Relaxed structures from a DFT study of S substituting for Ni at the coincidence interface of NiAl(110) with N-terminated wurtzite AlN(000-1)

They can include metastable forms and reference structures, such as a clean host or a free molecule. Learned potentials proposed many of the starting structures, and made any amorphous part.

A periodic cell (Al98N44Ni53S), relaxed in r2SCAN with the first 38 atoms held:
196
Lattice="0 8.0993 0 -11.4542 0 0 0.2327 -0.3445 24.4566" pbc="T T T"
N -10.831 3.317 20.547
N -6.683 7.758 20.545
N -9.78 0.406 20.621
N -1.451 1.138 20.65
N -4.585 1.871 20.622
N -7.696 2.583 20.568
N -2.509 4.079 20.589
N -5.62 4.825 20.615
N -8.712 5.543 20.612
N -0.382 6.274 20.596
N -3.549 7.023 20.559
Al -2.155 5.847 21.09
Al -3.206 0.655 21.216
Al -6.334 1.389 21.159
Al -9.443 2.183 21.192
Al -1.115 2.923 21.241
Al -10.458 5.036 21.162
Al -5.301 6.611 21.161
Al -0.059 -0.08 21.291
Al -4.247 3.633 21.283
Al -7.349 4.309 21.256
Al -8.4 7.311 21.261
Ni -6.362 7.704 23.45
Ni -9.267 3.592 23.529
Ni -3.523 7.71 23.565
Al -10.706 1.596 23.739
Al -7.821 1.606 23.709
Al -4.938 1.633 23.685
Al -2.098 1.623 23.724
Ni -6.432 3.643 23.675
Ni -0.684 3.629 23.657
Ni -3.584 3.658 23.727
Al -7.819 5.661 23.746
Ni -9.199 7.661 23.707
Ni -0.631 7.693 23.741
Al -10.674 5.668 23.791
Al -4.978 5.652 23.759
Al -2.094 5.662 23.805
Al -10.915 3.999 1.216
Al -8.08 4 1.219
Al -2.348 4.015 1.247
Al -8.029 8.061 1.225
Al -5.221 8.072 1.179
Al -2.369 8.068 1.234
Ni -9.479 1.955 1.275
Ni -6.628 2.004 1.274
Ni -3.797 2.009 1.3
Ni -0.921 1.977 1.297
Al -5.223 4.017 1.258
Ni -9.467 6.035 1.317
Ni -6.645 6.025 1.32
Ni -3.802 6.047 1.29
Ni -0.896 6.039 1.295
Al -10.915 8.059 1.274
Ni -9.504 4.048 3.239
Ni -0.926 4.047 3.239
Ni -9.491 0.006 3.308
Ni -6.625 0.012 3.26
Ni -3.801 0.017 3.256
Ni -0.944 0.006 3.296
Al -10.945 2.029 3.281
Al -8.059 2.03 3.283
Al -5.216 2.036 3.292
Al -2.371 2.034 3.288
Ni -6.638 4.067 3.301
Ni -3.793 4.062 3.3
Al -10.944 6.082 3.301
Al -8.071 6.089 3.313
Al -5.21 6.091 3.3
Al -2.359 6.085 3.294
Al -10.965 0.059 5.3
Al -8.055 0.057 5.317
Al -5.212 0.051 5.327
Al -2.391 0.057 5.324
Ni -9.515 2.072 5.263
Ni -6.611 2.081 5.304
Ni -3.808 2.084 5.319
Ni -0.971 2.077 5.288
Al -10.973 4.116 5.266
Al -8.068 4.103 5.268
Al -5.216 4.103 5.338
Al -2.381 4.109 5.301
Ni -6.623 6.118 5.311
Ni -3.8 6.125 5.317
Ni -9.525 6.154 5.315
Ni -0.952 6.156 5.323
Al -10.996 2.19 7.243
Ni -9.457 4.142 7.17
Ni -9.562 0.1 7.306
Ni -0.936 0.105 7.328
Al -8.079 2.11 7.266
Ni -1.037 4.17 7.265
Al -8.082 6.198 7.312
Ni -6.602 0.085 7.367
Ni -3.806 0.116 7.399
Al -5.246 2.121 7.413
Al -2.387 2.116 7.36
Ni -3.826 4.127 7.395
Ni -6.673 4.15 7.353
Al -10.956 6.105 7.361
Al -5.217 6.167 7.384
Al -2.393 6.182 7.37
Ni -10.922 4.248 9.116
Ni -9.592 2.082 9.156
Al -10.936 0.068 9.327
Al -8.097 0.196 9.285
Ni -0.889 2.064 9.33
Al -8.285 4.259 9.282
Al -5.238 0.149 9.446
Al -2.291 0.095 9.394
Al -5.318 4.149 9.385
Al -2.328 4.154 9.383
Ni -6.691 6.235 9.419
Ni -0.94 6.188 9.407
Ni -9.474 6.328 9.387
Ni -3.755 2.132 9.47
Ni -6.908 2.252 9.461
Ni -3.796 6.186 9.48
S -10.923 2.889 10.743
Al -10.808 5.532 11.185
Ni -3.583 0.305 11.325
Al -8.632 2.363 11.295
Ni -3.975 3.949 11.305
Ni -6.943 4.243 11.253
Al -8.101 6.524 11.293
Ni -0.668 7.838 11.321
Al -5.626 2.027 11.415
Al -2.325 6.066 11.387
Al -5.213 6.195 11.374
Al -2.088 2.295 11.466
N -10.512 5.099 13.043
N -8.328 7.204 13.044
N -9.26 2.099 13.069
N -1.215 2.803 13.131
N -0.05 -0.059 13.176
N -6.2 1.429 13.159
N -7.326 4.337 13.232
N -2.151 5.828 13.249
N -5.259 6.536 13.224
N -3.177 0.656 13.257
N -4.211 3.607 13.272
Al -10.831 3.271 13.527
Al -9.728 0.347 13.598
Al -8.734 5.471 13.736
Al -6.61 7.759 13.696
Al -1.42 1.058 13.798
Al -7.587 2.593 13.795
Al -2.484 4.064 13.776
Al -5.594 4.772 13.78
Al -0.394 6.298 13.751
Al -3.528 7.02 13.802
Al -4.485 1.854 13.851
N -9.743 0.355 15.544
N -10.8 3.294 15.507
N -8.734 5.512 15.619
N -0.378 6.247 15.646
N -6.646 7.741 15.609
N -1.42 1.085 15.678
N -4.541 1.839 15.717
N -7.66 2.569 15.666
N -2.46 4.05 15.674
N -5.597 4.785 15.678
N -3.516 6.994 15.694
Al -0.022 -0.089 16.206
Al -6.294 1.383 16.241
Al -9.431 2.11 16.155
Al -1.078 2.855 16.196
Al -4.213 3.612 16.25
Al -7.344 4.339 16.224
Al -10.471 5.039 16.188
Al -2.125 5.807 16.235
Al -5.274 6.547 16.221
Al -8.396 7.281 16.186
Al -3.162 0.654 16.265
N -0.052 -0.049 18.115
N -6.312 1.421 18.125
N -9.445 2.149 18.068
N -1.101 2.89 18.1
N -4.235 3.639 18.139
N -7.359 4.371 18.119
N -10.468 5.088 18.096
N -2.137 5.844 18.135
N -5.287 6.582 18.114
N -8.412 7.312 18.089
N -3.18 0.698 18.153
Al -9.774 0.405 18.709
Al -1.429 1.141 18.727
Al -4.569 1.884 18.715
Al -7.703 2.609 18.666
Al -10.817 3.332 18.666
Al -2.485 4.075 18.692
Al -5.615 4.823 18.711
Al -8.727 5.558 18.7
Al -0.38 6.293 18.686
Al -3.536 7.035 18.669
Al -6.671 7.763 18.666

A periodic cell (Al98N44Ni53S), relaxed in r2SCAN with the first 38 atoms held:
196
Lattice="0 8.0993 0 -11.4542 0 0 0.2327 -0.3445 24.4566" pbc="T T T"
N -10.831 3.317 20.547
N -6.683 7.758 20.545
N -9.78 0.406 20.621
N -1.451 1.138 20.65
N -4.585 1.871 20.622
N -7.696 2.583 20.568
N -2.509 4.079 20.589
N -5.62 4.825 20.615
N -8.712 5.543 20.612
N -0.382 6.274 20.596
N -3.549 7.023 20.559
Al -2.155 5.847 21.09
Al -3.206 0.655 21.216
Al -6.334 1.389 21.159
Al -9.443 2.183 21.192
Al -1.115 2.923 21.241
Al -10.458 5.036 21.162
Al -5.301 6.611 21.161
Al -0.059 -0.08 21.291
Al -4.247 3.633 21.283
Al -7.349 4.309 21.256
Al -8.4 7.311 21.261
Ni -6.362 7.704 23.45
Ni -9.267 3.592 23.529
Ni -3.523 7.71 23.565
Al -10.706 1.596 23.739
Al -7.821 1.606 23.709
Al -4.938 1.633 23.685
Al -2.098 1.623 23.724
Ni -6.432 3.643 23.675
Ni -0.684 3.629 23.657
Ni -3.584 3.658 23.727
Al -7.819 5.661 23.746
Ni -9.199 7.661 23.707
Ni -0.631 7.693 23.741
Al -10.674 5.668 23.791
Al -4.978 5.652 23.759
Al -2.094 5.662 23.805
Al -10.908 3.965 1.224
Al -8.072 3.965 1.229
Al -8.019 8.023 1.219
Al -5.205 8.037 1.175
Al -2.359 8.032 1.223
Ni -9.474 1.921 1.269
Ni -0.909 1.942 1.298
Ni -6.62 1.968 1.266
Ni -3.776 1.974 1.3
Al -5.207 3.978 1.266
Al -2.332 3.978 1.255
Ni -9.455 5.997 1.316
Ni -6.628 5.985 1.331
Ni -3.792 6.007 1.297
Ni -0.891 6 1.292
Al -10.904 8.02 1.261
Ni -6.603 8.023 3.233
Ni -3.763 8.023 3.244
Al -10.931 1.943 3.281
Al -8.061 1.94 3.282
Al -5.183 1.944 3.279
Al -2.325 1.944 3.299
Ni -9.495 3.969 3.262
Ni -6.617 3.971 3.308
Ni -3.752 3.963 3.322
Ni -0.91 3.959 3.277
Al -10.934 5.983 3.295
Al -8.051 5.989 3.32
Al -5.181 5.992 3.315
Al -2.334 5.989 3.3
Ni -9.484 8.007 3.277
Ni -0.924 8.015 3.253
Ni -6.591 1.921 5.245
Ni -9.543 1.915 5.278
Ni -3.731 1.945 5.3
Ni -0.909 1.944 5.343
Al -10.949 3.956 5.307
Al -8.067 3.953 5.28
Al -5.181 3.954 5.343
Ni -9.54 5.995 5.319
Ni -6.583 5.968 5.332
Ni -3.73 5.963 5.339
Ni -0.924 5.992 5.331
Al -10.968 8.012 5.257
Al -8.042 7.998 5.267
Al -5.154 8.001 5.288
Al -2.339 8.009 5.305
Al -2.313 3.958 5.374
Al -8.083 1.932 7.187
Ni -9.593 7.975 7.209
Ni -0.899 -0.062 7.3
Al -5.165 1.928 7.291
Ni -9.494 3.975 7.253
Al -8.07 5.96 7.261
Ni -6.558 7.979 7.261
Al -2.337 1.925 7.402
Ni -6.669 3.94 7.355
Ni -0.882 3.908 7.447
Ni -3.772 3.954 7.415
Al -10.949 5.915 7.382
Al -5.174 5.965 7.372
Al -2.297 5.956 7.416
Ni -3.703 7.993 7.367
Al -10.863 1.967 7.451
Al -8.113 -0.083 8.988
Ni -6.661 1.997 9.153
Al -5.212 -0.114 9.313
Al -8.256 3.918 9.319
Al -10.907 7.938 9.29
Ni -0.858 1.849 9.432
Ni -10.725 3.788 9.405
Al -2.371 3.897 9.417
Al -5.348 4.027 9.409
Ni -9.457 6.051 9.389
Ni -6.759 6.061 9.356
Al -2.221 7.948 9.388
Ni -3.902 1.933 9.455
Ni -0.781 5.82 9.51
Ni -3.736 5.968 9.487
S -8.106 1.355 10.701
Ni -3.702 -0.072 11.187
Al -10.301 2.154 11.185
Ni -0.91 3.6 11.241
Ni -0.586 0.093 11.283
Al -5.639 1.877 11.317
Ni -4 3.823 11.313
Ni -7.016 4.56 11.308
Al -10.643 5.275 11.283
Al -5.233 6.142 11.347
Al -8.148 6.774 11.275
Al -2.229 5.895 11.403
Al -2.457 1.883 11.513
N -3.16 0.771 13.114
N -6.224 1.477 13.1
N -9.574 2.188 13.054
N -8.369 7.299 13.081
N -0.097 -0.04 13.192
N -1.187 2.916 13.179
N -7.369 4.372 13.193
N -10.493 5.168 13.167
N -5.275 6.578 13.204
N -4.218 3.669 13.28
N -2.155 5.888 13.278
Al -9.804 0.408 13.646
Al -7.748 2.614 13.608
Al -10.878 3.391 13.72
Al -8.726 5.549 13.748
Al -3.528 7.092 13.741
Al -6.628 7.813 13.682
Al -1.394 1.139 13.807
Al -4.533 1.93 13.818
Al -2.503 4.128 13.79
Al -5.628 4.8 13.771
Al -0.411 6.344 13.783
N -9.773 0.394 15.574
N -7.712 2.594 15.557
N -10.831 3.357 15.624
N -8.739 5.556 15.634
N -3.535 7.06 15.648
N -6.662 7.781 15.591
N -1.447 1.145 15.676
N -4.563 1.875 15.683
N -2.487 4.097 15.69
N -5.621 4.819 15.665
N -0.399 6.297 15.675
Al -0.051 -0.042 16.227
Al -6.333 1.432 16.194
Al -9.445 2.149 16.171
Al -1.115 2.909 16.238
Al -4.238 3.647 16.241
Al -7.369 4.35 16.192
Al -10.478 5.107 16.227
Al -2.153 5.859 16.23
Al -5.29 6.586 16.198
Al -8.405 7.32 16.191
Al -3.19 0.699 16.262
N -0.069 -0.018 18.127
N -3.197 0.723 18.147
N -6.328 1.449 18.095
N -9.447 2.17 18.078
N -1.122 2.915 18.125
N -4.252 3.659 18.132
N -7.37 4.38 18.1
N -10.477 5.123 18.122
N -2.157 5.873 18.133
N -5.296 6.603 18.099
N -8.418 7.335 18.092
Al -9.781 0.424 18.712
Al -1.446 1.165 18.738
Al -4.587 1.905 18.71
Al -7.709 2.627 18.671
Al -10.825 3.356 18.666
Al -2.505 4.101 18.695
Al -5.63 4.842 18.702
Al -8.728 5.577 18.7
Al -0.396 6.319 18.692
Al -3.55 7.057 18.671
Al -6.677 7.788 18.658

A periodic cell (Al98N44Ni53S), relaxed in r2SCAN with the first 38 atoms held:
196
Lattice="0 8.0993 0 -11.4542 0 0 0.2327 -0.3445 24.4566" pbc="T T T"
N -10.831 3.317 20.547
N -6.683 7.758 20.545
N -9.78 0.406 20.621
N -1.451 1.138 20.65
N -4.585 1.871 20.622
N -7.696 2.583 20.568
N -2.509 4.079 20.589
N -5.62 4.825 20.615
N -8.712 5.543 20.612
N -0.382 6.274 20.596
N -3.549 7.023 20.559
Al -2.155 5.847 21.09
Al -3.206 0.655 21.216
Al -6.334 1.389 21.159
Al -9.443 2.183 21.192
Al -1.115 2.923 21.241
Al -10.458 5.036 21.162
Al -5.301 6.611 21.161
Al -0.059 -0.08 21.291
Al -4.247 3.633 21.283
Al -7.349 4.309 21.256
Al -8.4 7.311 21.261
Ni -6.362 7.704 23.45
Ni -9.267 3.592 23.529
Ni -3.523 7.71 23.565
Al -10.706 1.596 23.739
Al -7.821 1.606 23.709
Al -4.938 1.633 23.685
Al -2.098 1.623 23.724
Ni -6.432 3.643 23.675
Ni -0.684 3.629 23.657
Ni -3.584 3.658 23.727
Al -7.819 5.661 23.746
Ni -9.199 7.661 23.707
Ni -0.631 7.693 23.741
Al -10.674 5.668 23.791
Al -4.978 5.652 23.759
Al -2.094 5.662 23.805
Al -10.908 3.973 1.22
Al -8.068 3.972 1.224
Al -8.016 8.028 1.224
Al -5.207 8.041 1.181
Al -2.356 8.037 1.229
Ni -9.47 1.929 1.267
Ni -0.911 1.949 1.298
Ni -6.616 1.973 1.261
Ni -3.779 1.978 1.295
Al -5.208 3.985 1.265
Al -2.332 3.986 1.253
Ni -9.456 6.005 1.323
Ni -6.63 5.99 1.33
Ni -3.79 6.014 1.296
Ni -0.887 6.009 1.299
Al -10.903 8.026 1.264
Ni -9.49 3.974 3.242
Ni -3.765 8.033 3.245
Al -10.926 1.957 3.274
Al -8.043 1.953 3.276
Al -5.184 1.956 3.28
Al -2.342 1.957 3.292
Ni -6.617 3.989 3.303
Ni -3.754 3.979 3.312
Ni -0.905 3.973 3.275
Al -10.925 6 3.309
Al -8.056 6.007 3.326
Al -5.182 6.008 3.314
Al -2.328 6.004 3.303
Ni -9.483 8.033 3.286
Ni -6.603 8.027 3.255
Ni -0.913 8.033 3.271
Ni -9.509 1.943 5.246
Al -10.937 -0.068 5.297
Al -8.044 -0.073 5.279
Al -5.16 -0.072 5.296
Al -2.338 -0.069 5.308
Ni -6.576 1.956 5.263
Ni -3.751 1.965 5.324
Ni -0.926 1.956 5.289
Al -10.939 3.98 5.303
Al -8.071 3.985 5.275
Al -5.171 3.982 5.324
Ni -9.532 6.016 5.345
Ni -6.593 6 5.344
Ni -3.728 5.996 5.327
Ni -0.909 6.014 5.346
Al -2.319 3.983 5.361
Al -8.004 1.964 7.2
Ni -9.512 -0.061 7.293
Ni -0.901 -0.067 7.314
Al -10.965 1.98 7.293
Ni -9.472 3.939 7.268
Ni -6.642 4.029 7.29
Al -8.082 6.018 7.292
Ni -6.581 7.988 7.285
Ni -3.725 -0.044 7.355
Al -5.23 1.958 7.375
Al -2.333 1.954 7.383
Ni -3.786 3.962 7.405
Ni -0.906 3.966 7.415
Al -10.916 5.946 7.411
Al -5.153 6.004 7.361
Al -2.314 5.991 7.406
Ni -9.472 1.915 9.094
Al -8.015 0.032 9.177
Al -10.872 -0.071 9.332
Al -5.176 -0.096 9.305
Al -5.313 4.013 9.343
Al -8.214 4.079 9.276
Al -2.227 -0.105 9.378
Ni -3.832 1.935 9.441
Ni -0.846 1.905 9.415
Ni -10.813 3.921 9.392
Al -2.356 3.944 9.408
Ni -9.455 6.139 9.432
Ni -6.717 6.101 9.382
Ni -0.802 5.936 9.502
Ni -3.73 6.001 9.474
S -7.831 2.145 10.606
Ni -3.715 -0.051 11.19
Ni -0.647 0.009 11.293
Al -5.606 1.841 11.279
Al -10.448 2.139 11.264
Ni -0.937 3.644 11.258
Ni -4.029 3.785 11.292
Ni -6.883 4.369 11.26
Al -10.713 5.361 11.299
Al -8.095 6.52 11.312
Al -2.252 5.915 11.408
Al -5.207 6.091 11.352
Al -2.424 1.878 11.515
N -9.603 2.16 13.04
N -8.358 7.264 13.044
N -3.163 0.766 13.117
N -6.228 1.45 13.079
N -0.105 -0.051 13.194
N -1.192 2.909 13.182
N -7.376 4.373 13.193
N -10.503 5.169 13.181
N -5.272 6.566 13.196
N -4.225 3.66 13.278
N -2.168 5.881 13.287
Al -9.801 0.375 13.63
Al -7.753 2.599 13.564
Al -10.886 3.39 13.729
Al -3.535 7.089 13.746
Al -6.628 7.796 13.666
Al -1.4 1.13 13.813
Al -4.546 1.921 13.807
Al -2.516 4.122 13.789
Al -5.635 4.791 13.771
Al -8.734 5.533 13.773
Al -0.426 6.337 13.796
N -7.718 2.584 15.535
N -9.773 0.379 15.562
N -10.832 3.349 15.626
N -8.744 5.547 15.645
N -6.667 7.769 15.582
N -1.45 1.138 15.678
N -4.57 1.868 15.676
N -2.491 4.089 15.691
N -5.624 4.812 15.665
N -0.406 6.291 15.684
N -3.541 7.054 15.651
Al -0.052 -0.048 16.228
Al -6.34 1.423 16.182
Al -9.444 2.137 16.162
Al -1.119 2.903 16.24
Al -4.243 3.638 16.238
Al -7.371 4.336 16.188
Al -10.484 5.1 16.233
Al -2.161 5.852 16.234
Al -5.296 6.579 16.198
Al -8.405 7.313 16.193
Al -3.197 0.695 16.261
N -0.07 -0.021 18.127
N -3.2 0.72 18.147
N -6.331 1.444 18.087
N -9.448 2.163 18.072
N -1.124 2.912 18.126
N -4.254 3.654 18.131
N -7.372 4.373 18.097
N -10.479 5.118 18.125
N -2.16 5.869 18.136
N -5.299 6.599 18.099
N -8.42 7.331 18.092
Al -9.782 0.421 18.713
Al -1.449 1.161 18.738
Al -4.591 1.902 18.708
Al -7.711 2.621 18.67
Al -10.826 3.35 18.666
Al -2.508 4.097 18.695
Al -5.632 4.838 18.701
Al -8.728 5.571 18.7
Al -0.398 6.315 18.692
Al -3.554 7.055 18.671
Al -6.679 7.785 18.658

A periodic cell (Al98N44Ni53S), relaxed in r2SCAN with the first 38 atoms held:
196
Lattice="0 8.0993 0 -11.4542 0 0 0.2327 -0.3445 24.4566" pbc="T T T"
N -10.831 3.317 20.547
N -6.683 7.758 20.545
N -9.78 0.406 20.621
N -1.451 1.138 20.65
N -4.585 1.871 20.622
N -7.696 2.583 20.568
N -2.509 4.079 20.589
N -5.62 4.825 20.615
N -8.712 5.543 20.612
N -0.382 6.274 20.596
N -3.549 7.023 20.559
Al -2.155 5.847 21.09
Al -3.206 0.655 21.216
Al -6.334 1.389 21.159
Al -9.443 2.183 21.192
Al -1.115 2.923 21.241
Al -10.458 5.036 21.162
Al -5.301 6.611 21.161
Al -0.059 -0.08 21.291
Al -4.247 3.633 21.283
Al -7.349 4.309 21.256
Al -8.4 7.311 21.261
Ni -6.362 7.704 23.45
Ni -9.267 3.592 23.529
Ni -3.523 7.71 23.565
Al -10.706 1.596 23.739
Al -7.821 1.606 23.709
Al -4.938 1.633 23.685
Al -2.098 1.623 23.724
Ni -6.432 3.643 23.675
Ni -0.684 3.629 23.657
Ni -3.584 3.658 23.727
Al -7.819 5.661 23.746
Ni -9.199 7.661 23.707
Ni -0.631 7.693 23.741
Al -10.674 5.668 23.791
Al -4.978 5.652 23.759
Al -2.094 5.662 23.805
Al -10.893 3.96 1.22
Al -8.057 3.958 1.224
Al -8.004 8.011 1.221
Al -5.192 8.026 1.184
Al -2.341 8.023 1.237
Ni -9.46 1.913 1.263
Ni -0.893 1.936 1.293
Ni -6.605 1.957 1.259
Ni -3.764 1.965 1.294
Al -5.195 3.971 1.267
Al -2.318 3.973 1.257
Ni -9.441 5.988 1.331
Ni -6.617 5.974 1.34
Ni -3.78 6.001 1.304
Ni -0.874 5.995 1.304
Al -10.889 8.01 1.266
Al -10.901 1.92 3.271
Al -8.028 1.917 3.268
Al -5.161 1.92 3.273
Al -2.303 1.922 3.284
Ni -9.463 3.941 3.25
Ni -6.602 3.945 3.305
Ni -3.733 3.946 3.317
Ni -0.871 3.943 3.276
Al -10.892 5.966 3.32
Al -8.032 5.967 3.341
Al -5.166 5.97 3.328
Al -2.301 5.97 3.31
Ni -9.454 7.994 3.292
Ni -6.588 7.994 3.252
Ni -3.743 7.999 3.26
Ni -0.877 7.995 3.278
Ni -9.478 1.897 5.238
Ni -6.569 1.897 5.232
Ni -3.696 1.907 5.283
Ni -0.871 1.893 5.297
Al -10.894 3.926 5.309
Al -8.032 3.928 5.305
Al -5.155 3.928 5.334
Al -2.268 3.927 5.344
Ni -3.698 5.932 5.336
Al -10.885 7.974 5.316
Al -8.015 7.968 5.3
Al -5.139 7.966 5.306
Al -2.291 7.969 5.311
Ni -6.576 5.939 5.368
Ni -9.483 5.959 5.379
Ni -0.853 5.955 5.354
Al -8.015 1.88 7.193
Al -10.9 1.899 7.321
Al -5.104 1.889 7.257
Ni -9.454 3.885 7.298
Al -8.016 5.937 7.349
Ni -9.465 7.929 7.349
Ni -6.562 7.953 7.32
Ni -3.668 7.952 7.349
Ni -0.835 7.95 7.328
Al -2.277 1.879 7.366
Ni -6.606 3.93 7.37
Ni -3.704 3.913 7.356
Ni -0.842 3.891 7.401
Al -5.136 5.938 7.375
Al -2.256 5.925 7.4
Al -10.859 5.871 7.459
Ni -6.521 1.853 9.12
Ni -9.444 1.771 9.167
Al -8.139 3.945 9.317
Al -5.209 3.954 9.35
Al -5.137 7.948 9.311
Al -7.98 7.964 9.305
Ni -0.81 1.845 9.419
Ni -3.778 1.904 9.415
Ni -10.774 3.856 9.418
Al -2.304 3.892 9.366
Al -10.82 7.906 9.387
Al -2.184 7.94 9.354
Ni -3.697 5.946 9.456
Ni -0.771 5.872 9.522
Ni -9.32 5.981 9.533
Ni -6.656 5.96 9.496
S -7.94 2.15 10.757
Ni -3.619 -0.055 11.186
Ni -0.943 3.676 11.244
Ni -0.67 -0.032 11.304
Al -5.492 1.737 11.278
Al -10.536 2.09 11.274
Ni -3.9 3.807 11.277
Al -10.707 5.376 11.335
Al -5.105 6.138 11.333
Al -2.229 5.9 11.419
Al -2.375 1.881 11.509
Al -7.87 5.948 11.564
N -6.241 1.484 13.049
N -9.657 2.171 13.036
N -3.192 0.768 13.131
N -7.496 4.541 13.059
N -8.384 7.233 13.051
N -0.127 -0.046 13.21
N -1.242 2.905 13.169
N -4.296 3.69 13.235
N -10.561 5.177 13.223
N -5.317 6.568 13.169
N -2.202 5.888 13.304
Al -7.8 2.693 13.442
Al -9.805 0.368 13.613
Al -6.679 7.821 13.642
Al -10.936 3.395 13.732
Al -5.717 4.819 13.743
Al -3.574 7.094 13.741
Al -1.43 1.126 13.822
Al -4.57 1.944 13.802
Al -2.569 4.129 13.777
Al -0.47 6.349 13.818
Al -8.836 5.588 13.871
N -7.742 2.631 15.466
N -9.792 0.392 15.558
N -10.869 3.36 15.628
N -5.67 4.826 15.638
N -3.578 7.063 15.647
N -6.693 7.792 15.568
N -1.477 1.146 15.684
N -4.595 1.888 15.666
N -2.528 4.097 15.68
N -8.786 5.563 15.708
N -0.438 6.305 15.703
Al -9.46 2.157 16.134
Al -0.071 -0.033 16.232
Al -6.372 1.451 16.153
Al -1.153 2.911 16.242
Al -4.278 3.656 16.232
Al -7.402 4.349 16.198
Al -2.195 5.862 16.232
Al -5.331 6.594 16.189
Al -8.426 7.339 16.204
Al -3.227 0.704 16.257
Al -10.529 5.106 16.258
N -0.083 -0.011 18.13
N -3.219 0.727 18.143
N -6.351 1.456 18.069
N -9.457 2.174 18.056
N -1.142 2.92 18.126
N -4.274 3.665 18.124
N -7.385 4.378 18.101
N -10.501 5.123 18.14
N -2.18 5.876 18.134
N -5.318 6.605 18.092
N -8.432 7.343 18.1
Al -9.794 0.433 18.712
Al -1.465 1.168 18.738
Al -4.608 1.91 18.703
Al -7.724 2.627 18.671
Al -10.84 3.352 18.666
Al -2.524 4.104 18.696
Al -5.647 4.846 18.705
Al -8.743 5.58 18.7
Al -0.416 6.324 18.695
Al -3.571 7.061 18.67
Al -6.691 7.797 18.656
